Simulation summary

Within PBE, AlBiScLaO6 (R3) is found to have a lattice constant a of 5.773 Å, a c-axis length of 13.92 Å, a density ρ of 6.397 g/cc, an average nearest-neighbor distance ⟨dNN⟩ of 2.051 Å, a shortest La–neighbor distance in the first coordination shell of 2.331 Å and a longest La–X distance (X = first-shell neighbor) of 2.331 Å.